Calculated properties

Task: estimate the hybrid DFT (HSE06) result for Fe on Mo's site beside an adatom of H in free-standing monolayer 2H-MoS2 (remark: such sites, shapes and spins missed their lab check).
Answer: distance from the Fe atom to its nearest neighbour, S (charge +1) 2.26 Å, Bader charge of the Fe atom (charge +1) 0.92 e, distance from the H atom to its nearest neighbour, S (charge +1) 1.35 Å, height of the H atom above the sheet's outer atomic plane (charge +1) 1.18 Å, Bader charge of the H atom (charge +1) 0.05 e and distance from the Fe atom to its nearest neighbour, S (charge 0) 2.23 Å

Q: What does hybrid DFT (HSE06) give for Fe on W's site beside an adatom of H in free-standing monolayer 2H-WS2 (remark: such sites, shapes and spins missed their lab check)?
A: The distance from the Fe atom to its nearest neighbour, S (charge 0) is 2.34 Å, the Bader charge of the Fe atom (charge 0) is 1.08 e, the distance from the H atom to its nearest neighbour, S (charge 0) is 1.35 Å, the height of the H atom above the sheet's outer atomic plane (charge 0) is 1.13 Å, the Bader charge of the H atom (charge 0) is 0.04 e and the net spin moment (charge -1) is 4 μB.

Task: estimate the DD-RSH-CAM result for Fe_Cd in cubic CdS (space group F-43m, #216).
Answer: distance from the Fe atom to its nearest neighbour, S (charge +1) 2.35 Å, displacement of the Fe atom from the lattice site (charge +1) 0.01 Å, distance from the Fe atom to its nearest neighbour, S (charge 0) 2.45 Å and displacement of the Fe atom from the lattice site (charge 0) 0.03 Å